Computed values

With transition-state theory on PBEsol with r2SCAN+rVV10's prefactor, we obtain for a single W adatom on In-substituted Ta(110) (In in 1/4 of the top layer) (remark: not checked against measurements; probably depends on the cell's size; the added element's arrangement is assumed) a site-to-site jump frequency per path along the easiest direction at 25 °C of 1.1e-17 s⁻¹, a site-to-site jump frequency per path along the easiest direction at 100 °C of 8.8e-12 s⁻¹, a site-to-site jump frequency per path along the easiest direction at 250 °C of 4.7e-05 s⁻¹ and a site-to-site jump frequency per path along the easiest direction at 400 °C of 0.25 s⁻¹.
Calculations on a single Si atom adsorbed on TiN(111) with a monolayer of NH in the positions the next N layer would occupy with transition-state theory on rev-vdW-DF2 with r2SCAN+rVV10's prefactor (remark: the same calculation in r2SCAN+rVV10 missed its lab check on barriers; an idealized termination) yield a site-to-site jump frequency per path along the easiest direction at 25 °C of 1.2 s⁻¹, a site-to-site jump frequency per path along the easiest direction at 100 °C of 450 s⁻¹, a site-to-site jump frequency per path along the easiest direction at 250 °C of 390000 s⁻¹ and a site-to-site jump frequency per path along the easiest direction at 400 °C of 1.7e+07 s⁻¹.
With transition-state theory on r2SCAN+rVV10, we obtain for a single Cu adatom on Cu(111) with 25% of the surface-layer atoms replaced by Si (remark: not checked against measurements; the added element's arrangement is assumed) a site-to-site jump frequency per path along the easiest direction at 25 °C of 4.1e+08 s⁻¹, a site-to-site jump frequency per path along the easiest direction at 100 °C of 2.4e+09 s⁻¹, a site-to-site jump frequency per path along the easiest direction at 250 °C of 1.7e+10 s⁻¹ and a site-to-site jump frequency per path along the easiest direction at 400 °C of 5.2e+10 s⁻¹.
Calculations on a single Cu adatom on one layer of pseudomorphic Ni on Co(0001) with transition-state theory on RPBE (remark: not checked against measurements; the added element's arrangement is assumed; only a scale, as the barrier is under 3 kT) yield a site-to-site jump frequency per path along the easiest direction at 25 °C of 1.8e+11 s⁻¹, a site-to-site jump frequency per path along the easiest direction at 100 °C of 2.7e+11 s⁻¹, a site-to-site jump frequency per path along the easiest direction at 250 °C of 4.6e+11 s⁻¹ and a site-to-site jump frequency per path along the easiest direction at 400 °C of 6e+11 s⁻¹.
Calculations on an adsorbed Cu monomer on compressively strained Ru(0001) (1.5%, biaxial) with transition-state theory on r2SCAN+rVV10 (remark: not checked against measurements; the program warned about an electronic state; only a scale, as the barrier is under 3 kT) yield a site-to-site jump frequency per path along the easiest direction at 250 °C of 1.5e+11 s⁻¹ and a site-to-site jump frequency per path along the easiest direction at 400 °C of 2.7e+11 s⁻¹.
Calculations on a H adatom on Mo(110) with transition-state theory on RPBE with r2SCAN+rVV10's prefactor (remark: the same calculation in r2SCAN+rVV10 missed its lab check on barriers; only a scale, as the barrier is under 3 kT) yield a site-to-site jump frequency per path along the easiest direction at 25 °C of 7.2e+11 s⁻¹, a site-to-site jump frequency per path along the easiest direction at 100 °C of 1.3e+12 s⁻¹, a site-to-site jump frequency per path along the easiest direction at 250 °C of 2.7e+12 s⁻¹ and a site-to-site jump frequency per path along the easiest direction at 400 °C of 3.9e+12 s⁻¹.
Calculations on a single Cu adatom on W(110) with Ti in a quarter of its top layer with transition-state theory on PBEsol with r2SCAN+rVV10's prefactor (remark: not checked against measurements; the added element's arrangement is assumed) yield a site-to-site jump frequency per path along the easiest direction at 25 °C of 2900 s⁻¹, a site-to-site jump frequency per path along the easiest direction at 100 °C of 180000 s⁻¹, a site-to-site jump frequency per path along the easiest direction at 250 °C of 1.9e+07 s⁻¹ and a site-to-site jump frequency per path along the easiest direction at 400 °C of 2.6e+08 s⁻¹.
Calculations on a single Ir adatom on Rh(111) under 1.5% of biaxial compression with transition-state theory on r2SCAN+rVV10 with PBEsol's prefactor (remark: not checked against measurements; functionals disagree on its spin; the slab's magnetism may be an artefact) yield a site-to-site jump frequency per path along the easiest direction at 25 °C of 2.6e+09 s⁻¹, a site-to-site jump frequency per path along the easiest direction at 100 °C of 9.6e+09 s⁻¹ and a site-to-site jump frequency per path along the easiest direction at 250 °C of 4.3e+10 s⁻¹.